Within transition-state theory on ωB97M-V//r²SCAN+rVV10, the reaction [C6H5O3P]H* + MoO2Cl2 → [C6H5O3P]MoO2Cl* + HCl at a full inhibitor layer of phenylphosphonic acid (bound by PhPO3H2 + OH* → PC6H6O3* + H2O; 3.4 per nm²), less one molecule per cell, on a-SiO2 (4.1 OH/nm²) (1.45 nm² supercell, gas pressure 10 Pa) (remark: not checked against measurements; a chelated product may be lower; one patch of a glass that a learned potential made; the slab has a lower form; with estimated vibrations) is found to have a log10 of the net rate per site in s⁻¹, ignoring competing reactions (250 °C) of 2.2, a log10 of the net rate per site in s⁻¹, ignoring competing reactions (400 °C) of 1.8 and a log10 of the net rate per site in s⁻¹, ignoring competing reactions (550 °C) of 1.3.
Within transition-state theory on r²SCAN+rVV10, the reaction O-H* + HfCp(NMe2)3 → O-Hf(C5H5)(NMe2)2* + HNMe2 (HfCp(NMe2)3 = (cyclopentadienyl)tris(dimethylamido)hafnium) at a full inhibitor layer of 1,3-dimethylimidazol-2-ylidene (bound by IMe + H* → C5H9N2*; 0.8 per nm²) on a-HfO2 (6.7 OH/nm²) (1.19 nm² supercell, gas pressure 10 Pa) (remark: not checked against measurements; from a constrained structure, not a true saddle; one patch of a glass that a learned potential made; the rate leaves out the wait in a deeper state, so may be far too fast; the top may be a constrained point on the way into the layer; with estimated vibrations) is found to have a log10 of the net rate per site in s⁻¹, ignoring competing reactions (250 °C) of 2.7 and a log10 of the net rate per site in s⁻¹, ignoring competing reactions (350 °C) of 1.3.
Within transition-state theory on r²SCAN+rVV10, the reaction [C6H5N]H* + SiH3(NiPr2) → [C6H5N]SiH3* + HNiPr2 (SiH3(NiPr2) = (diisopropylamino)silane) at a full inhibitor layer of aniline (bound by aniline → C6H6N* + ½ H2; 2.7 per nm²) on bare W(110) (1.48 nm² cell, gas at 10 Pa) (remark: not checked against measurements; an unconfirmed saddle; other bonds change too; the true top may be higher; with estimated vibrations) is found to have a log10 of the net rate per site in s⁻¹, ignoring competing reactions (150 °C) of 4.3, a log10 of the net rate per site in s⁻¹, ignoring competing reactions (250 °C) of 4.3 and a log10 of the net rate per site in s⁻¹, ignoring competing reactions (350 °C) of 4.3.
The reaction Ru(tmm)(CO)3 → Ru(CO)3* + tmm* (Ru(tmm)(CO)3 = tricarbonyl(trimethylenemethane)ruthenium) at a full inhibitor layer of butyltrihydroxysilane (bound by Si(nBu)(OH)3 → SiC4H11O3* + ½ H2; 5.4 per nm²) on clean Cu(111) (1.48 nm² supercell, gas pressure 10 Pa) was studied in transition-state theory on rev-vdW-DF2//r²SCAN+rVV10 (remark: not checked against measurements; a surface atom is drawn up, over an unknown barrier; from a constrained structure, not a true saddle; its electronic state is in doubt; the final products' energy is unknown; the reference layer relaxed to a lower form; with estimated vibrations), where its log10 of the net rate per site in s⁻¹, ignoring competing reactions (150 °C) equals -46.2, its log10 of the net rate per site in s⁻¹, ignoring competing reactions (250 °C) equals -37.4 and its log10 of the net rate per site in s⁻¹, ignoring competing reactions (350 °C) equals -31.5.
Within transition-state theory on HSE06-D3(BJ)//r²SCAN+rVV10, the reaction O-H* + Ru(tmm)(CO)3 → O-Ru(CO)3(tmm·H)* (Ru(tmm)(CO)3 = tricarbonyl(trimethylenemethane)ruthenium) at a full inhibitor layer of butylphosphonic acid (bound by BuPO3H2 → PC4H10O3* + H*; 2.8 per nm²) on native oxide of Co metal (wurtzite CoO(0001) model, 5.7 bridging OH groups per nm²) (1.40 nm² supercell, gas pressure 10 Pa) (remark: not checked against measurements; a higher saddle may lie on the way; a product has no bond to the surface, and might desorb; a surface atom is drawn up, over an unknown barrier; an unconfirmed saddle; other bonds change too; the product can fall back, so it assumes a further step that takes 1 s; the true top may be higher; with estimated vibrations) is found to have a log10 of the net rate per site in s⁻¹, ignoring competing reactions (150 °C) of -12.2, a log10 of the net rate per site in s⁻¹, ignoring competing reactions (250 °C) of -12.5 and a log10 of the net rate per site in s⁻¹, ignoring competing reactions (350 °C) of -12.7.
The reaction Si-H* + MoOCl4 → Si-Cl* + MoHOCl3 on Si(100)-(2×1), with one H on each dimer atom (1.18 nm² cell, gas at 10 Pa) was studied in transition-state theory on r²SCAN+rVV10 (remark: this method missed its lab check on sticking probabilities; an electron probably moves on adsorption), where its log10 of the net rate per site in s⁻¹, ignoring competing reactions (150 °C) equals -2.4, its log10 of the net rate per site in s⁻¹, ignoring competing reactions (250 °C) equals -2.1, its log10 of the net rate per site in s⁻¹, ignoring competing reactions (350 °C) equals -1.8 and its log10 of the net rate per site in s⁻¹, ignoring competing reactions (450 °C) equals -1.6.
The reaction O-[C5H13O2Si]* + HfCl4 → O-HfCl3* + [C5H13O2Si]Cl* at a full inhibitor layer of trimethoxy(propyl)silane (bound by Si(nPr)(OMe)3 + H* → SiC5H13O2* + CH4O; 2.0 per nm²) on amorphous TiO2 with 4.1 OH per nm² (1.46 nm² cell, gas at 10 Pa) was studied in transition-state theory on optB88-vdW//r²SCAN+rVV10 (remark: not checked against measurements; from a constrained structure, not a true saddle; one patch of a glass that a learned potential made; the product can fall back, so it assumes a further step that takes 1 s; the top may be a constrained point on the way into the layer; with estimated vibrations), where its log10 of the net rate per site in s⁻¹, ignoring competing reactions (250 °C) equals -7.2 and its log10 of the net rate per site in s⁻¹, ignoring competing reactions (350 °C) equals -7.9.
The reaction MoO2Cl2 → MoOCl2* + O* at a full inhibitor layer of butanethiol (bound by BuSH → C4H9S* + ½ H2; 5.0 per nm²), less one molecule per cell, on Mo(110), with half a layer of O in threefold hollows (2×1) (1.82 nm² cell, gas at 10 Pa) was studied in transition-state theory on r²SCAN+rVV10 (remark: not checked against measurements; from a constrained structure, not a true saddle; the inhibitors move aside, over an unknown barrier; the product can fall back, so it assumes a further step that takes 1 s; the reference layer relaxed to a lower form; the top may be a constrained point on the way into the layer; with estimated vibrations), where its log10 of the net rate per site in s⁻¹, ignoring competing reactions (250 °C) equals 0.4, its log10 of the net rate per site in s⁻¹, ignoring competing reactions (400 °C) equals -1.9 and its log10 of the net rate per site in s⁻¹, ignoring competing reactions (550 °C) equals -4.0.
The reaction O-H* + HfCl4 → O-HfCl3* + HCl at a full inhibitor layer of (dimethylamino)trimethylsilane (bound by SiMe3(NMe2) + H* → SiC3H9* + C2H7N; 2.3 per nm²), less one molecule per cell, on hydroxylated rutile SnO2(110) (4.7 terminal and 4.7 bridging OH per nm²) (1.29 nm² supercell, gas pressure 10 Pa) was studied in transition-state theory on rev-vdW-DF2//r²SCAN+rVV10 (remark: not checked against measurements; an unconfirmed saddle; sensitive to the slab's thickness; with estimated vibrations), where its log10 of the net rate per site in s⁻¹, ignoring competing reactions (150 °C) equals 3.8, its log10 of the net rate per site in s⁻¹, ignoring competing reactions (250 °C) equals 4.1 and its log10 of the net rate per site in s⁻¹, ignoring competing reactions (350 °C) equals 3.9.
Within transition-state theory on r²SCAN+rVV10, the reaction Ru(EtCp)2 → C14H17Ru* + H* (by C-H scission; Ru(EtCp)2 = bis(ethylcyclopentadienyl)ruthenium) at a full inhibitor layer of aniline (bound by aniline → C6H6N* + ½ H2; 4.3 per nm²), less one molecule per cell, on bare NiAl(110) (0.92 nm² cell, gas at 10 Pa) (remark: not checked against measurements; assumes that the H is carried off; crowded by its periodic images; with estimated vibrations) is found to have a log10 of the net rate per site in s⁻¹, ignoring competing reactions (150 °C) of -13.0, a log10 of the net rate per site in s⁻¹, ignoring competing reactions (250 °C) of -10.6 and a log10 of the net rate per site in s⁻¹, ignoring competing reactions (350 °C) of -8.9.
Within transition-state theory on optB88-vdW//r²SCAN+rVV10, the reaction [C2H5S]* + Ru(EtCp)2 → EtCp* + [C2H5S]Ru(EtCp) (Ru(EtCp)2 = bis(ethylcyclopentadienyl)ruthenium) at a full inhibitor layer of diethyl disulfide (bound by Et2S2 → 2 C2H5S*; 2.8 per nm²) on bare TiN(100) slab (1.78 nm² supercell, gas pressure 10 Pa) (remark: not checked against measurements; from a constrained structure, not a true saddle; its electronic state is in doubt; the final products' energy is unknown; with estimated vibrations) is found to have a log10 of the net rate per site in s⁻¹, ignoring competing reactions (150 °C) of -53.1, a log10 of the net rate per site in s⁻¹, ignoring competing reactions (250 °C) of -43.2 and a log10 of the net rate per site in s⁻¹, ignoring competing reactions (350 °C) of -36.3.
The reaction Ru(tmm)(CO)3 → RuC7H6O3* (in which the surface's O-H bond parts; Ru(tmm)(CO)3 = tricarbonyl(trimethylenemethane)ruthenium) on OH-terminated hexagonal La2O3(0001) at a coverage of 10.0 OH nm⁻² (1.20 nm² supercell, gas pressure 10 Pa) was studied in transition-state theory on ωB97M-V//r²SCAN+rVV10 (remark: r2SCAN+rVV10 missed its lab check on sticking probabilities; includes a rearrangement of the surface; the product can fall back, so it assumes a further step that takes 1 s; the slab has a lower form; the surface has many forms, and lower ones may exist), where its log10 of the net rate per site in s⁻¹, ignoring competing reactions (150 °C) equals -3.9, its log10 of the net rate per site in s⁻¹, ignoring competing reactions (250 °C) equals -6.0, its log10 of the net rate per site in s⁻¹, ignoring competing reactions (350 °C) equals -7.5 and its log10 of the net rate per site in s⁻¹, ignoring competing reactions (450 °C) equals -8.5.
The reaction Ru(dmpd)* + H2 → RuH* + Hdmpd on amorphous Si3N4 with 4.3 NH2 and 4.3 NH per nm², carrying the product of N-H* + Ru(dmpd)2 → N-Ru(dmpd)* + Hdmpd (1.16 nm² cell, gas at 10 Pa) was studied in transition-state theory on HSE06-D3(BJ)//r²SCAN+rVV10 (remark: not checked against measurements; a spin crossing wasn't calculated; its edge-sharing tetrahedra may be unusually reactive; one patch of a glass that a learned potential made; the precursor's own reaction is doubtful; the product can fall back, so it assumes a further step that takes 1 s; the saddle covers only part of the step; the slab has a lower form), where its log10 of the net rate per site in s⁻¹, ignoring competing reactions (150 °C) equals -15.5, its log10 of the net rate per site in s⁻¹, ignoring competing reactions (250 °C) equals -12.3, its log10 of the net rate per site in s⁻¹, ignoring competing reactions (350 °C) equals -8.7 and its log10 of the net rate per site in s⁻¹, ignoring competing reactions (450 °C) equals -6.2.
The reaction [C6H5N]H* + Ru(EtCp)2 → [C6H5N]Ru(EtCp)* + EtCpH (Ru(EtCp)2 = bis(ethylcyclopentadienyl)ruthenium) at a full inhibitor layer of aniline (bound by aniline + OH* → C6H6N* + H2O; 2.7 per nm²), less one molecule per cell, on amorphous MoO3 with 4.1 OH per nm² (a model of molybdenum's native oxide) (1.46 nm² cell, gas at 10 Pa) was studied in transition-state theory on r²SCAN+rVV10 (remark: not checked against measurements; one patch of a glass that a learned potential made; other bonds change too; with estimated vibrations), where its log10 of the net rate per site in s⁻¹, ignoring competing reactions (150 °C) equals -17.7, its log10 of the net rate per site in s⁻¹, ignoring competing reactions (250 °C) equals -14.6 and its log10 of the net rate per site in s⁻¹, ignoring competing reactions (350 °C) equals -12.5.
Within transition-state theory on rev-vdW-DF2//r²SCAN+rVV10, the reaction Mo(NtBu)2(NMe2)* + H2 → MoH(NtBu)2* + HNMe2 on Cu2O(100) with 5.6 bridging OH per nm² (a model of copper's native oxide), carrying the product of O-H* + Mo(NtBu)2(NMe2)2 → O-Mo(NtBu)2(NMe2)* + HNMe2 (1.43 nm² cell, gas at 10 Pa) (remark: not checked against measurements; a higher saddle may lie on the way; an approximate top, which may be no true saddle) is found to have a log10 of the net rate per site in s⁻¹, ignoring competing reactions (150 °C) of -7.7, a log10 of the net rate per site in s⁻¹, ignoring competing reactions (250 °C) of -5.8, a log10 of the net rate per site in s⁻¹, ignoring competing reactions (350 °C) of -4.5 and a log10 of the net rate per site in s⁻¹, ignoring competing reactions (450 °C) of -3.5.
Within transition-state theory on HSE06-D3(BJ)//r²SCAN+rVV10, the reaction O-H* + WF6 → O-WF5* + HF at a full inhibitor layer of (dimethylamino)trimethylsilane (bound by SiMe3(NMe2) + H* → SiC3H9* + C2H7N; 2.7 per nm²) on a-Al2O3 (7.2 OH/nm²) (1.11 nm² supercell, gas pressure 10 Pa) (remark: not checked against measurements; one patch of a glass that a learned potential made; the slab has a lower form; with estimated vibrations) is found to have a log10 of the net rate per site in s⁻¹, ignoring competing reactions (250 °C) of -12.6, a log10 of the net rate per site in s⁻¹, ignoring competing reactions (400 °C) of -9.9 and a log10 of the net rate per site in s⁻¹, ignoring competing reactions (550 °C) of -8.2.
Within transition-state theory on r²SCAN+rVV10, the reaction HfCp(NMe2)3 → C11H22HfN3* + H* (by C-H scission; HfCp(NMe2)3 = (cyclopentadienyl)tris(dimethylamido)hafnium) on bare NiSi(010), in the setting Pnma, whose b is the shortest axis (1.13 nm² cell, gas at 10 Pa) (remark: this method missed its lab check on sticking probabilities; assumes that the H is carried off; crowded by its periodic images; the slab has a lower form) is found to have a log10 of the net rate per site in s⁻¹, ignoring competing reactions (150 °C) of -1.8, a log10 of the net rate per site in s⁻¹, ignoring competing reactions (250 °C) of 0.6, a log10 of the net rate per site in s⁻¹, ignoring competing reactions (350 °C) of 1.9 and a log10 of the net rate per site in s⁻¹, ignoring competing reactions (450 °C) of 0.9.
The reaction O-H* + Ru(chd)(CO)3 → O-Ru(CO)3(chd·H)* (Ru(chd)(CO)3 = tricarbonyl(1,3-cyclohexadiene)ruthenium) on amorphous WO3 with 4.1 OH per nm² (a model of tungsten's native oxide) (1.46 nm² cell, gas at 10 Pa) was studied in transition-state theory on rev-vdW-DF2//r²SCAN+rVV10 (remark: this method missed its lab check on sticking probabilities; a higher saddle may lie on the way; one patch of a glass that a learned potential made; the product can fall back, so it assumes a further step that takes 1 s), where its log10 of the net rate per site in s⁻¹, ignoring competing reactions (150 °C) equals -8.4, its log10 of the net rate per site in s⁻¹, ignoring competing reactions (250 °C) equals -9.7, its log10 of the net rate per site in s⁻¹, ignoring competing reactions (350 °C) equals -10.5 and its log10 of the net rate per site in s⁻¹, ignoring competing reactions (450 °C) equals -11.1.
The reaction MoCl5 → MoCl4* + Cl* at a full inhibitor layer of butanal (bound by butanal + H* → C4H9O*; 3.0 per nm²), less one molecule per cell, on hydroxylated monoclinic ZrO2(-111), with 4.5 bridging OH per nm² (1.33 nm² cell, gas at 10 Pa) was studied in transition-state theory on optB88-vdW//r²SCAN+rVV10 (remark: not checked against measurements; an unconfirmed saddle; in the adsorbed product the ligand only bridges to the surface; other bonds change too; the true top may be higher; with estimated vibrations), where its log10 of the net rate per site in s⁻¹, ignoring competing reactions (250 °C) equals 4.1, its log10 of the net rate per site in s⁻¹, ignoring competing reactions (400 °C) equals 4.1 and its log10 of the net rate per site in s⁻¹, ignoring competing reactions (550 °C) equals 4.0.
Within transition-state theory on r²SCAN+rVV10, the reaction O-[C3H9Si]* + HfCl4 → O-HfCl3* + [C3H9Si]Cl at a full inhibitor layer of (dimethylamino)trimethylsilane (bound by SiMe3(NMe2) + H* → SiC3H9* + C2H7N; 2.8 per nm²), less one molecule per cell, on hydroxylated wz-ZnO(0001) slab with a bridging OH surface density of 5.6 nm⁻² (1.44 nm² supercell, gas pressure 10 Pa) (remark: not checked against measurements; an unconfirmed saddle; other bonds change too; the polar slab has an unscreened field; with estimated vibrations) is found to have a log10 of the net rate per site in s⁻¹, ignoring competing reactions (150 °C) of -15.4, a log10 of the net rate per site in s⁻¹, ignoring competing reactions (250 °C) of -10.0 and a log10 of the net rate per site in s⁻¹, ignoring competing reactions (350 °C) of -6.2.
The reaction C2H5S2* → C2H4 + HS* + S* at a full inhibitor layer of 1,2-ethanedithiol (bound by ethanedithiol → C2H5S2* + ½ H2; 3.2 per nm²) on clean Ru(0001) (simulation cell cross-section 1.57 nm²) was studied in transition-state theory on optB88-vdW//r²SCAN+rVV10 (remark: r2SCAN+rVV10 missed its lab check on layers' densities and losses; faster ways of decomposing weren't searched; other bonds change too; the product can fall back, so it assumes a further step that takes 1 s; the products may lie far above their lowest places; with estimated vibrations), where its log10 of the net rate per site in s⁻¹, ignoring competing reactions (150 °C) equals 12.6, its log10 of the net rate per site in s⁻¹, ignoring competing reactions (250 °C) equals 12.7, its log10 of the net rate per site in s⁻¹, ignoring competing reactions (350 °C) equals 12.7 and its log10 of the net rate per site in s⁻¹, ignoring competing reactions (450 °C) equals 11.7.
Within transition-state theory on rev-vdW-DF2//r²SCAN+rVV10, the reaction Ru(tmm)(CO)3 → C7H5O3Ru* + H* (by C-H scission; Ru(tmm)(CO)3 = tricarbonyl(trimethylenemethane)ruthenium) at a full inhibitor layer of 3-hexyne (bound by hexyne → C6H9* + ½ H2; 3.0 per nm²) on clean Pt(111) (1.67 nm² supercell, gas pressure 10 Pa) (remark: not checked against measurements; an unconfirmed saddle; assumes that the H is carried off; with estimated vibrations) is found to have a log10 of the net rate per site in s⁻¹, ignoring competing reactions (150 °C) of -29.5, a log10 of the net rate per site in s⁻¹, ignoring competing reactions (250 °C) of -24.2 and a log10 of the net rate per site in s⁻¹, ignoring competing reactions (350 °C) of -20.6.
Within transition-state theory on rev-vdW-DF2//r²SCAN+rVV10, the reaction Hf(NMe2)4 → Hf(NMe2)3* + NMe2* (Hf(NMe2)4 = tetrakis(dimethylamido)hafnium) on bare c-TaN(100) (distorted) (1.54 nm² supercell, gas pressure 10 Pa) (remark: this method missed its lab check on sticking probabilities; a structure isn't fully relaxed; includes a rearrangement of the surface; its electronic state is in doubt; the ideal slab's distortion is peculiar to this cell; the product can fall back, so it assumes a further step that takes 1 s; with estimated vibrations) is found to have a log10 of the net rate per site in s⁻¹, ignoring competing reactions (150 °C) of 0.1, a log10 of the net rate per site in s⁻¹, ignoring competing reactions (250 °C) of -0.4, a log10 of the net rate per site in s⁻¹, ignoring competing reactions (350 °C) of -0.7 and a log10 of the net rate per site in s⁻¹, ignoring competing reactions (450 °C) of -0.9.